First-principles data

| crystal | system | functional | remark | O 1s binding energy shift in the initial-state approximation, relative to the O mean in the pristine film [eV] | initial-state contribution to the O 1s binding energy shift, referenced to the same atom with no defect present [eV] |
|---|---|---|---|---|---|
| InGaZnO4 with an amorphous structure | O atom (bonded to 3 In, 1 Ga and 1 Zn; 3.86 Å from the defect) at an O vacancy (charge 0; the missing O was bonded to 1 In, 1 Ga and 2 Zn; nearest metals Zn at 1.5 Å, Ga at 2.0 Å, Zn at 2.3 Å, In at 2.9 Å and Ga at 3.3 Å) | r²SCAN | not checked against measurements; a learned potential made the glass; with the core hole its sign may differ | -0.08 | -0.17 |